Computed values

Ra2YMoO6 (space group Fm-3m) (-1.5% biaxial strain in the (001) plane) was studied in PET-MAD-S 1.6 (machine-learned potential), where its energy relative to the unstrained structure equals 5.935 meV atom⁻¹ and its average in-plane stress (σ<sub>xx</sub> + σ<sub>yy</sub>)/2 (tensile > 0) equals -4.155 GPa.
Zn2SnSiO6 (space group R3) (+2.4% biaxial strain in the (11-20) plane) was studied in PBEsol, where its energy relative to the unstrained structure equals 11.95 meV atom⁻¹ and its average in-plane stress (σ<sub>xx</sub> + σ<sub>yy</sub>)/2 (tensile > 0) equals 7.822 GPa.
Within r²SCAN, α-Zn<sub>2</sub>V<sub>2</sub>O<sub>7</sub> (space group C2/c) (+1% (001) biaxial strain) is found to have an energy relative to the unstrained structure of 0.803 meV atom⁻¹ and an average in-plane stress (σ<sub>xx</sub> + σ<sub>yy</sub>)/2 (tensile > 0) of 0.972 GPa.
Within PET-OMat-S (machine-learned potential), monoclinic Cd<sub>3</sub>In<sub>2</sub>GaP<sub>3</sub>Se<sub>3</sub> (space group Cm) (+1.6% (010) biaxial strain) is found to have an energy relative to the unstrained structure of 4.494 meV atom⁻¹ and an average in-plane stress (σ<sub>xx</sub> + σ<sub>yy</sub>)/2 (tensile > 0) of 1.630 GPa.
ScZn2 (space group P6/mmm) (-3% biaxial strain in the (0001) plane) was studied in PET-OMat-S (machine-learned potential), where its energy relative to the unstrained structure equals 18.91 meV atom⁻¹ and its average in-plane stress (σ<sub>xx</sub> + σ<sub>yy</sub>)/2 (tensile > 0) equals -6.040 GPa.
Mn<sub>2</sub>AlB<sub>2</sub> MAB phase (+1% uniaxial strain parallel to [100]) was studied in PET-OMat-S (machine-learned potential), where its energy relative to the unstrained structure equals 1.006 meV atom⁻¹ and its uniaxial normal stress (compression negative) equals 3.491 GPa.
Within PBEsol, cubic Na<sub>3</sub>Sb (+0.5% uniaxial strain parallel to [001]) is found to have an energy relative to the unstrained structure of -0.023 meV atom⁻¹ and a uniaxial normal stress (compression negative) of 0.045 GPa.
tetragonal NaLiIn<sub>2</sub>Te<sub>4</sub> (space group I-4) (shear strain of +3% between the [001] and [100] directions) was studied in r²SCAN, where its energy relative to the unstrained structure equals 1.308 meV atom⁻¹ and its shear stress component equals 0.387 GPa.
Within r²SCAN, monoclinic CdZn<sub>2</sub>HgSeTe<sub>3</sub> (space group Cm) (+1% (001) biaxial strain) is found to have an energy relative to the unstrained structure of 0.961 meV atom⁻¹ and an average in-plane stress (σ<sub>xx</sub> + σ<sub>yy</sub>)/2 (tensile > 0) of 0.505 GPa.
Within PBEsol, rhombohedral Cd<sub>2</sub>Mg<sub>3</sub>S<sub>2</sub>Te<sub>3</sub> (space group R3m) (-1% (0001) biaxial strain) is found to have an energy relative to the unstrained structure of 1.377 meV atom⁻¹ and an average in-plane stress (σ<sub>xx</sub> + σ<sub>yy</sub>)/2 (tensile > 0) of -0.754 GPa.
Within r2SCAN+D3(BJ), orthorhombic InBiO<sub>4</sub> (space group Cmmm) (+1.5% (001) biaxial strain) is found to have an energy relative to the unstrained structure of 4.337 meV atom⁻¹ and an average in-plane stress (σ<sub>xx</sub> + σ<sub>yy</sub>)/2 (tensile > 0) of 3.439 GPa.
Ba2Te2SeS (space group P1) (-2.4% biaxial strain in the (001) plane) was studied in PBEsol (remark: doubtful), where its energy relative to the unstrained structure equals 7.172 meV atom⁻¹.
orthorhombic Sc<sub>2</sub>InGaN<sub>4</sub> (space group Cmmm) (+2.4% (100) biaxial strain) was studied in r²SCAN, where its energy relative to the unstrained structure equals 17.26 meV atom⁻¹ and its average in-plane stress (σ<sub>xx</sub> + σ<sub>yy</sub>)/2 (tensile > 0) equals 10.07 GPa.
orthorhombic CaO<sub>3</sub> (space group Aea2) (+1.5% (001) biaxial strain) was studied in r²SCAN, where its energy relative to the unstrained structure equals 2.250 meV atom⁻¹ and its average in-plane stress (σ<sub>xx</sub> + σ<sub>yy</sub>)/2 (tensile > 0) equals 2.011 GPa.
Within r2SCAN+D3(BJ)-ATM, monoclinic CsK<sub>2</sub>Rb<sub>2</sub>F<sub>5</sub> (space group C2/m) (-1% uniaxial strain parallel to [001]) is found to have an energy relative to the unstrained structure of 0.173 meV atom⁻¹ and a uniaxial normal stress (compression negative) of -0.255 GPa.
Within MS1, hexagonal NaIrTe<sub>2</sub> (space group P6<sub>3</sub>/mmc) (under biaxial strain of +1.5% in the (0001) plane, other dimensions fixed) is found to have an energy relative to the unstrained structure of 5.482 meV atom⁻¹ and an average in-plane stress (σ<sub>xx</sub> + σ<sub>yy</sub>)/2 (tensile > 0) of 2.347 GPa.